DFT results

Crystal, System, Functional, Remark, "Energy of the transition state less that on the clean surface, both relative to the gas [eV]"
*(CH3)3CNH2 → *CH3C(CH2)(CH3)NH2 + *H on Mo(110) predosed with fluorine to 10.7 atoms nm⁻², A = 1.12 nm², optB88-vdW//rev-vdW-DF2, "the same calculation in rev-vdW-DF2 missed its lab check on clean surfaces' barriers; the layer has a lower arrangement that the search missed; the layer rearranges into a higher form than its reference, and a lower one may exist", 0.07
the reaction Ru(cymene)(chd)* → Ru(cymene)* + chd* on Ru(10-15) precovered with 5.9 CO per nm², "1.69 nm² cell, chd: 1,3-cyclohexadiene, cymene: p-cymene", RPBE//rev-vdW-DF2, -, 3.50